Simulation summary

Crystal & Space group & System & Theory & Remark & Result & experimental value \\
\hline
BiPdCa & - & (110) slab, ~7 Å thick & WC & doubtful & density of states within about 0.2 eV of the Fermi level 0.734 states/eV per atom & - \\
(11$\bar{2}$0) NiCo$_{5}$Rh$_{2}$ surface & R3m, no. 160 & film thickness 5.1 Å & GGA-PBEsol & - & surface energy 2.66 J/m2 & - \\
CuAg$_{6}$ & R$\bar{3}$m, no. 166 & - & GGA-PBEsol & - & density of states within about 0.2 eV of the Fermi level 0.266 states/eV per atom & - \\
Hf5NiSb3 & P63/mcm & neutral N interstitial, 36-atom cell & HSE & - & density of states within about 0.4 eV of the Fermi level 0.433 states/eV per atom & - \\
BiBa$_{5}$SbO$_{2}$ & Cm, no. 8 & - & MACE-MPA-0 (machine-learned potential) & - & shear modulus (Hill average) 14.23 GPa; Young's modulus (Hill average) 36.24 GPa; highest zone-centre vibration of the computed cell 287.1 cm⁻¹; energy of mixing from Ba5Bi2O2 and Ba5Sb2O2 in the C2/m structure 2.649 meV/atom; Poisson's ratio (Hill average) 0.274; longitudinal speed of sound in a polycrystal 2.902 km/s & - \\
PdPt$_{6}$Fe & P4/mmm, no. 123 & neutral v$_{\mathrm{Pd}}$, 32-atom host supercell & r²SCAN & - & mean outward shift of the defect site's first shell of neighbours -0.049 Å; largest shift of a host atom 0.057 Å & - \\
(001) AgLaSrSe$_{3}$ surface & P2$_{1}$/m, no. 11 & film thickness 9.7 Å & GGA-PBEsol & - & surface energy 0.42 J/m2 & - \\
Rb$_{2}$TeO$_{4}$ & I4/mmm, no. 139 & neutral F$_{\mathrm{i}}$, 35-atom supercell, elemental reference states & SevenNet-l3i5 (machine-learned potential) & - & formation energy -0.80 eV & - \\
(101) InTlF$_{3}$ surface & I4/mmm, no. 139 & film thickness 12.7 Å & HISS & - & calculated band gap 0.00 eV & - \\
MgRh2Bi4 & R-3m & (10-11) surface, 7.7 Å film & HSE & - & calculated band gap 0.00 eV & - \\
Al$_{3}$PtFeMn & I4/mmm, no. 139 & - & GGA-PBEsol & - & volume 12.6 Å³/atom & - \\
AgCl & P4$_{2}$/mnm, no. 136 & - & GGA-PBEsol & - & calculated widest gap near the Fermi level 1.058 eV; calculated gap between filled and empty levels 1.058 eV & AgCl (phase not stated): band gap = 3.3 eV (single crystal, 4.2 K, indirect) \\
In$_{5}$AlMn$_{2}$Ba$_{2}$ & I4/mmm, no. 139 & - & HSE & not the ground state & net magnetic moment 0.46 μB/atom & - \\
GaAlBP3 & P3m1 & - & r²SCAN & - & lattice constant a 3.633 Å; lattice constant c 18.32 Å & - \\
Ag$_{4}$K$_{4}$Rb$_{4}$AsP$_{3}$ & Cm, no. 8 & - & GGA-PBEsol & - & calculated band gap 1.15 eV & - \\
Al$_{5}$Ga$_{2}$As$_{4}$Sb$_{3}$ & R3m, no. 160 & neutral v$_{\mathrm{Sb}}$ (site 3 of 3), 42-atom host supercell & r²SCAN & doubtful: the moment doesn't fit the electron count, so bands are partly filled on this k-mesh & net spin moment of the cell 0.556 μB; largest spin moment on one atom 0.048 μB & - \\
M-type TaGdO$_{4}$ & C2/c, no. 15 & Sn$_{\mathrm{Ta}}$, site fraction 1/4 & PET-OMat-S (machine-learned potential) & - & substitution energy 6.21 eV & - \\
(100) Pd$_{7}$Fe$_{5}$ surface & C2/m, no. 12 & film thickness 6.6 Å & PBEsol+DMFT & - & largest lasting moment of a d shell in the paramagnet 2.987 μB; largest instantaneous moment of a d shell 3.083 μB & - \\
(10$\bar{1}$0) Ti$_{2}$NbC$_{3}$ surface & P$\bar{3}$m1, no. 164 & film thickness 10.7 Å & r²SCAN & - & work function 4.05 eV & - \\
Cu$_{2}$MgSr & P6$_{3}$/mmc, no. 194 & - & r²SCAN-L & - & density of states within about 0.4 eV of the Fermi level 0.467 states/eV per atom & - \\
Sn$_{4}$AgNi$_{2}$ & C2/m, no. 12 & - & HISS & - & density of states within about 0.4 eV of the Fermi level 0.264 states/eV per atom & - \\
(101) K$_{2}$SCl$_{4}$Br$_{2}$ surface & I4/m, no. 87 & film thickness 11.3 Å & GGA-PBEsol & - & ionization energy 6.27 eV & - \\
(11$\bar{2}$0) U$_{2}$SbN$_{2}$ surface & P$\bar{3}$m1, no. 164 & film thickness 7.6 Å & GGA-PBEsol & - & work function 3.34 eV & - \\
(10$\bar{1}$0) Al$_{2}$Mo$_{3}$Ti$_{3}$ surface & R32, no. 155 & film thickness 6.1 Å & r²SCAN & - & work function 3.97 eV & - \\